DFT results

| Formula | Case | Method | Remark | Bader charge of the attacked Ge [e] | Bader charge of the leaving Se [e] |
|---|---|---|---|---|---|
| amorphous GeSe2 | reaction Ge-Se + HBr → Ge-Br + H-Se of one molecule with one Ge-Se bond, at one 2.39 Å bond picked for a low transition state, with the attacked Ge bonded to 4 Se, and the leaving Se to 2 Ge at an angle of 103° to the bond, before the molecule comes | r2SCAN+rVV10 | a learned potential made the glass | 0.95 | -0.50 |